Calculations on AcCuN4Pu2 in Cmcm with r2SCAN meta-GGA yield a ΔE_f of -1.2 eV per atom.

With r2SCAN meta-GGA, we obtain for AlCu2Ni6 in P4_2/mnm a ΔE_f of -0.1 eV per atom.

Calculations on I3La2N in C2/m with r2SCAN+rVV10 yield a ΔE_f of -1.8 eV per atom.

With r2SCAN+rVV10, we obtain for Tl2Nb3Cl9 in C2/m a ΔE_f of -1.5 eV per atom.

With r2SCAN+rVV10, we obtain for La4O2P3Sr2 in I4/mmm a ΔE_f of -2.0 eV per atom.

With r2SCAN meta-GGA, we obtain for AlCa2Si2 in P4/mbm a ΔE_f of -0.5 eV per atom.

With r2SCAN meta-GGA, we obtain for CdCePd6 in P4/mmm a ΔE_f of -0.6 eV per atom.

With r2SCAN meta-GGA, we obtain for Co7Ga in Fm-3m a ΔE_f of 0.0 eV per atom.

With r2SCAN+U, we obtain for MgMn3O8Ti in C2/m a ΔE_f of -2.4 eV per atom.

With r2SCAN meta-GGA, we obtain for AgAuSi2Y in I-4m2 a ΔE_f of -0.5 eV per atom.

With r2SCAN+rVV10, we obtain for O5Rb8 in C2/m a ΔE_f of -1.0 eV per atom.

With r2SCAN+U, we obtain for MgMnSi4O10 in P4/ncc a ΔE_f of -2.9 eV per atom.

Calculations on Y3In in P63/mmc with r2SCAN meta-GGA yield a ΔE_f of -0.4 eV per atom.

Calculations on RhSiV6 in Pm-3 with r2SCAN meta-GGA yield a ΔE_f of -0.4 eV per atom.

With r2SCAN meta-GGA, we obtain for La2Pd6Ge in C2/m a ΔE_f of -0.8 eV per atom.

Calculations on Ag2La3Mg9 in Immm with r2SCAN meta-GGA yield a ΔE_f of -0.1 eV per atom.